Formula	Symmetry	System	Method	Remark	Lowest zone-center optical phonon frequency (negative if imaginary) [1/cm]
Ga2Ca5As4	Cmce	-	PET-OMat-S (machine-learned potential)	-	-35.73
InFeGaF6	C2	-	PET-OMat-S (machine-learned potential)	-	50.92
Co4Cr	I4/m	-	MACE-MPA-0 (machine-learned potential)	-	171.1
CoAgCu6	P2/m	-	EAM (force field)	-	45.34
C3S8	P-1	at 6 GPa	PET-OMat-S+D3(BJ) (machine-learned potential)	-	54.00
In3Cr2Hf3	Immm	-	DFT (PBEsol)	not the ground state	86.65
COSe	R3m	+4.5% biaxial strain in the (10-10) plane, other dimensions held	HSE06+D3	-	61.65
Ga4NP2Sb	Pm	-	PET-MAD-S 1.6 (machine-learned potential)	-	58.37
CdTa	Cmme	-	MACE-MPA-0 (machine-learned potential)	-	25.58
AgMgRbTe2	I-4m2	-	PET-MAD-S 1.6 (machine-learned potential)	-	49.97
Al2Cu3Ti	P63/mmc	-	DFT (PBEsol)	-	75.87
Li9NO3	Pm-3m	-	MACE-MPA-0+D3(BJ) (machine-learned potential)	-	-159.9
TiTaMo4	Cmmm	-	PET-OMat-S (machine-learned potential)	-	147.4
TaCr8	I4/mmm	-	MACE-MPA-0 (machine-learned potential)	-	115.1
NiCoZr	Cmcm	-	EAM (force field)	-	95.83
InAlS2	R3m	-	DFT (PBEsol)	-	38.23